DFT results

Formula; Space group; System; Functional; Remark; Result; measured
tetragonal CuBe2AlTe4; I-42m; -; HSE06; -; calculated Eg 2.33 eV; -
orthorhombic ordered Sn0.5Ge0.5O2; Cmmm; -; r2SCAN; no self-trapped carrier was found; "energy gain on self-trapping of an excess electron 0.00 eV; electron self-trapping energy at a metal or metalloid site 0.00 eV"; -
orthorhombic CuSbSe; Pnma; -; r2SCAN+rVV10; -; ΔHf -0.15 eV per atom; -
monoclinic MnIr2; C2/m; neutral Mn-site vacancy (V_Mn), Mn-rich conditions; r2SCAN; -; E_f 2.38 eV; -
Na3As-type Na3P; -; -; r2SCAN+rVV10; -; ΔHf -0.47 eV per atom; formation enthalpy -0.347 eV/atom (Na3As type)
trigonal Ba8Ta7O24; P3m1; -; r2SCAN; with most of the surface rearranged; "elongation of the equilibrium crystal habit 1; flatness of the equilibrium crystal shape 1.66; fraction of the Wulff shape covered by the predominant {hkl} family 47 %; area-averaged γ of the equilibrium crystal shape (ECS) 0.80 J m-2; formation energy of a 5 nm nanoparticle -3.115 eV per atom; degree of sphericity of the equilibrium crystal habit 0.84"; -
La16ReO16Se3S8; Cm; (100) surface; r2SCAN; -; surface formation energy 0.63 J m-2; -
orthorhombic La3Mg4Rh4; Immm; -; r2SCAN; -; "G 23 GPa; modulus of elasticity 62 GPa"; -
tetragonal LiCrTiO4; P4322; -; r2SCAN+U; -; "ρ_calc 3.94 g/cm^3; ΔE vs. competing phases -10 meV atom⁻¹"; -
Sc2PtSn; P21/m; -; r2SCAN+rVV10; -; bulk modulus B0 106 GPa; -
trigonal BiAlTeO6; P312; (0001) facet; r2SCAN+rVV10; may be polar; surface formation energy 2.53 J m-2; -
cubic Cu; Fm-3m; -; RPA on RPBE's orbitals, for r2SCAN+rVV10's lowest face; -; γ_RPA 1.81 J m-2; -
tetragonal Cu2S; P43212; (102) facet; r2SCAN; -; r2SCAN E_ads(CH4, molecular) -0.07 eV; -
monoclinic WO3; P21/c; -; G₀W₀@r2SCAN (with r2SCAN's spin-orbit coupling added); -; "calculated Eg^dir (G0W0+SOC) 3.05 eV; calculated energy of the minimum direct gap above Eg in G₀W₀ with SO coupling 0.00 eV"; -
Ho2AuIn3; P3m1; -; r2SCAN; -; "ρ_calc 9.97 g/cm^3; ΔE vs. competing phases 17 meV atom⁻¹; total DOS at the Fermi energy 0.15 per eV per atom"; -
Na3As-type Na3Sb; -; -; r2SCANh; -; calculated Eg 1.34 eV; band gap 1.1 eV (α)
orthorhombic CaAl2S4; Imma; -; r2SCAN; -; electronic contribution to the dielectric constant from r2SCAN 5.33; -
NaCl-type SrO; -; -; TDDFT on the F centre (PBE0, in an embedded cluster); -; "mean F-center absorption energy (TDDFT) 3.21 eV; TD-DFT energy of the lowest component of the F-centre absorption band 3.21 eV; F-center band splitting (TDDFT) 0.00 eV"; -
rhombohedral Ba2Nb15O32; R-3; (10-11) facet; r2SCAN; -; surface formation energy 1.30 J m-2; -
monoclinic Nb3Te4S2; C2/m; -; r2SCAN+rVV10; -; "G 25 GPa; modulus of elasticity 62 GPa"; -
Mn4FeGa; Immm; -; r2SCAN+rVV10; -; magnetization M 0.78 μ_B/atom; -
tetragonal TbBiO2Cl2; P4mm; -; r2SCAN+rVV10; -; "ρ_calc 7.45 g/cm^3; ΔE vs. competing phases -5 meV atom⁻¹"; -
tetragonal Sc5MgCo4; P4/mmm; -; r2SCAN; -; magnetization M 0.14 μ_B/atom; -
orthorhombic ZrNF; Pmmn; -; optB86b-vdW; -; volume 13.0 A^3/atom; -